Computed values

Ge2Hf3SiN8 [Pm] was studied in PBEsol (remark: doubtful: the cell and its end members may not have kept one structure), where its alloy formation enthalpy from the Pm parent compounds GeSi2N4 and GeHf2N4 equals 31.22 meV per atom.